DFT results

mBEEF predicts that a (110)-oriented surface of Pb₃Se₂Te (P2/m, #10) (3.8 Å film) has a CBM depth below vacuum of 4.03 eV.
r²SCAN+D3(BJ) gives Nb incorporated on the Ta sublattice (Nb_Ta) in ZrTaSe₂Te₂ (P3̄m1, #164) (25% Nb) a lattice parameter along the a axis of 3.734 Å, a c of 12.97 Å, an avg. dopant–NN distance (6 neighbors) of 2.807 Å and a change in cell volume per atom of -0.114 %.
DFT (PBEsol) gives a neutral Al vacancy (14-fold site) in Ru5CoAl6 (P4/mmm) (24-atom cell) an average DOS within approximately ±0.4 eV of the Fermi level of 0.949 states/eV per atom.
HSE12s gives a neutral vacancy on the Ga sublattice (V_Ga) (site 2 of 3) in Sr₂Au₃Ga₄Bi (P4̄m2, #115) (30-atom cell) an average DOS within approximately ±0.4 eV of the Fermi level of 0.367 states/eV per atom.
hybrid DFT (HSE06) predicts that a neutral vacancy on the Ru sublattice (V_Ru) in LaRuIrP₂ (P4/nmm, #129) (30-atom cell, from the pure elements) (remark: doubtful: it includes the strain energy of another functional's geometry) has a defect formation enthalpy ΔHf of 2.38 eV.
DFT (PBEsol) gives a (112̄0)-oriented surface of 2H-barium nickel trioxide (P6₃/mmc, #194) (5.6 Å film) a CBM depth below vacuum of 3.56 eV.
hybrid DFT (HSE06) predicts that Ag₇HgAl₄ (C2/m, #12) (far pair) has an average DOS within approximately ±0.4 eV of the Fermi level of 0.218 states/eV per atom.
DFT (r2SCAN) predicts that neutral antisite Ta on the Nb sublattice (Ta_Nb) in ordered Ta₀.₅Nb₀.₅Mo₃ (P4/mmm, #123) (32-atom cell) has an average nearest-neighbor outward relaxation at the defect site of 0.003 Å and a maximum host-atom displacement of 0.005 Å.
PET-OMat-S (machine-learned potential) gives ordered Mg₀.₈Zn₀.₂Se (R3m, #160) a bulk modulus K of 46 GPa.
HSE06+BSE predicts that a (100)-oriented surface of BaAgSeF (P4/nmm, #129) (4.3 Å film) has a binding energy of the first direct exciton of 1.390 eV and an excitation energy of the lowest-lying bright excitonic state of 0.698 eV.
DFT (r2SCAN) predicts that a (100)-oriented surface of BaZn₂AlSn (I4mm, #107) (9.2 Å film) has a calculated bandgap of 0.00 eV.
SG4 gives A15 Nb₃Si an average DOS within approximately ±0.4 eV of the Fermi level of 1.066 states/eV per atom.
DFT (LDA) predicts that Au₂Ag₄In₃Sn (Amm2, #38) (remark: doubtful: it includes the strain energy of another functional's geometry) has an enthalpy of formation of -0.01 eV per atom.
DFT (r2SCAN) gives ordered Ga₀.₇₅Al₀.₂₅P₀.₅As₀.₅ (Pm, #6) a mean atomic volume of 21.5 Å3/atom.
DFT (r2SCAN) predicts that a neutral vacancy on the F sublattice (V_F) in Rb₂OsF₆ (Fm3̄m, #225) (36-atom cell) (remark: doubtful: the cells may differ in a second way, such as a distortion that only some of them made, so their differences needn't come from the stated change) has an average DOS within approximately ±0.4 eV of the Fermi level of 0.299 states/eV per atom.
mBJ gives Mg2HgSe3 (Cc) a conduction-band effective mass of 0.26 m0.
SevenNet-l3i5 (machine-learned potential) gives a neutral vacancy on the Nb sublattice (V_Nb) in Rb₃NbSe₃Te (R3m, #160) (32-atom cell, from the pure elements) a defect formation enthalpy ΔHf of 3.14 eV.
r²SCAN+D3(BJ) gives Bi incorporated on the Te sublattice (Bi_Te) (site 3 of 3) in ordered W₀.₅Mo₀.₅S₁.₂₅Te₀.₇₅ (P3m1, #156) (1 in 9) (remark: doubtful: the moment doesn't fit the electron count, so bands are partly filled on this k-mesh) a total magnetization of the cell of 0.532 μ_B and a largest local spin magnetic moment μ_spin of 0.115 μ_B.
HISS gives a (100)-oriented surface of SrTe₃ (P4̄2₁m, #113) (3.9 Å film) an ionization potential of 5.20 eV.
PET-OMat-S (machine-learned potential) predicts that VMnRuCo (F4̄3m, #216) has a mean atomic volume of 12.7 Å3/atom.
optB88-vdW predicts that Hf3Zr2TaN6 (P3m1) has an average DOS within approximately ±0.4 eV of the Fermi level of 0.287 states/eV per atom.
WC gives Au incorporated on the Rh sublattice (Au_Rh) in ZrRhPdNi (Pmmm, #47) (1 in 8) an average DOS within approximately ±0.4 eV of the Fermi level of 0.762 states/eV per atom and a largest local spin magnetic moment μ_spin of 0.001 μ_B.
r²SCAN+SOC predicts that MgSc₂Hf (R3̄m, #166) has an average DOS within approximately ±0.2 eV of the Fermi level of 1.193 states/eV per atom and a Fermi-surface average of vF of 1.801 10⁵ m/s.
DFT (PBEsol) gives neutral antisite Ti on the Au sublattice (Ti_Au) (site 2 of 5) in TiAu₉ (C2/m, #12) (30-atom cell, Au-rich) a defect formation enthalpy ΔHf of 0.02 eV.